First-principles data

- half-Heusler TiPdSn (space group F-43m): optB88-vdW Hill-averaged Poisson ratio 0.330, aggregate compressional wave velocity VP 4.811 km/s, shear sound speed (polycrystalline) 2.425 km/s, elastic-constant Debye temperature TD 296.8 K
- CdZnIn4O8 (space group F-43m): PBEsol Hill-averaged Poisson ratio 0.343, aggregate compressional wave velocity VP 5.585 km/s, shear sound speed (polycrystalline) 2.727 km/s, elastic-constant Debye temperature TD 384.4 K